Calculated properties

crystal, space group, functional, result
BeZnS2, Pmn2_1, r2SCAN with spin-orbit coupling, r2SCAN+SOC band gap 3.29 eV
TiAcGe3, P6_3/mmc, r2SCAN, net magnetization 0.00 μB/atom